- tetragonal germanium dioxide, V_O-V_O associate, charge state +1, total spin 1/2, point group close to C2h: PBEsol on HSE06 geometries total germanium spin population 0.56 electrons, total oxygen spin population 0.43 electrons